Simulation summary

With DFT-HSE06, we obtain for ZnN (F-43m) a theoretical electronic band gap of 0.00 eV.
With DFT-HSE06, we obtain for TiGeO4 (I-4m2) (+2% biaxial strain in the (001) plane, other dimensions held) a theoretical direct band gap of 4.147 eV.
Calculations on TaRu5Si4 (P4/mmm) with DFT-HSE06 (remark: without LO-TO splitting) yield a highest optical phonon frequency at Γ of 468 cm-1.
With DFT (LDA), we obtain for Zn₆SeS₅ (P31m, trigonal) a theoretical electronic band gap of 1.78 eV.
Calculations on TiAsH (F-43m, cubic) with DFT-HSE06 yield a mean atomic volume of 15.6 A^3/atom.
Calculations on Y₃Au₂In intermetallic (P4/mmm, tetragonal) with r2SCAN+SOC yield an E_f of -0.85 eV per atom.
Calculations on TaMo₃CN (Cm, monoclinic) with DFT-HSE06 yield a DOS within ~0.2 eV of EF of 0.399 states/eV per atom.
With r2SCAN+SOC, we obtain for MgTiCuPt intermetallic (F-43m, cubic) a mean atomic volume of 15.0 A^3/atom.
With optPBE-vdW, we obtain for Ge₃S₃Se₂Te (P3m1, trigonal) a theoretical electronic band gap of 0.00 eV.
Calculations on ordered Ga₀.₅Al₀.₅Sb (P3m1, trigonal) with DFT-PBEsol yield a density ρ of 4.878 g/cm³, a mean NN distance of 2.656 angstrom, a cell parameter a of 4.330 angstrom, a lattice parameter c of 7.133 angstrom and an average nearest-neighbor distance at the 4-coordinate Sb site of 2.659 angstrom.
With DFT-HSE06, we obtain for TiNiAs (titanium nickel arsenide) (P6₃/mmc, hexagonal) a theoretical electronic band gap of 0.00 eV.
Calculations on titanium digermanide (I4/mmm, tetragonal) (on the lattice of MoGe2) with MS2 yield a DOS within ~0.2 eV of EF of 0.825 states/eV per atom and an average band velocity magnitude at EF of 4.554 10⁵ m/s.
With DFT-HSE06, we obtain for indium niobate (F-43m, cubic) an E_f of -2.24 eV per atom.
With optB86b-vdW, we obtain for Pb₇Si₃ (lead silicide) (R3m, rhombohedral) an E_f of 0.47 eV per atom.
With DFT-HSE06, we obtain for Nb2PtAl3 (Cmmm) an E_f of -0.69 eV per atom.
Calculations on silicon-III (at 8 GPa) with WC (remark: without LO-TO splitting) yield a highest optical phonon frequency at Γ of 529 cm-1. As measured, Si (Fd-3m) at ambient pressure has a highest zone-centre phonon of 523 cm⁻¹ (298 K, Raman scattering).